HSE06 predicts that Ti on Si's site next to interstitial C in 4H-SiC (P63mc) (4H polytype, charge -1, spin 1/2, on the quasi-cubic site of Si, about Cs symmetry, nucleus: C with 4 Si at 1.83 to 1.90 Å, 2.61 Å from the atom with the most spin, mean of 2 alike) has a principal ¹³C hyperfine value (smallest in size) of 21.4 MHz, a principal ¹³C hyperfine value (middle in size) of 21.7 MHz, a principal ¹³C hyperfine value (largest in size) of 28.5 MHz and a core-polarization part of the isotropic ¹³C hyperfine coupling of -1.60 MHz.
HSE06 gives the Al_C-V_C associate in diamond (C) (charge 0, spin 1/2, about Cs symmetry, nucleus: C with 3 C at 1.51 to 1.52 Å and 1 Al at 2.06 Å, with the most spin) a principal ¹³C hyperfine value (smallest in size) of 76.3 MHz, a principal ¹³C hyperfine value (middle in size) of 76.9 MHz, a principal ¹³C hyperfine value (largest in size) of 182 MHz and a core-polarization part of the isotropic ¹³C hyperfine coupling of -39.6 MHz.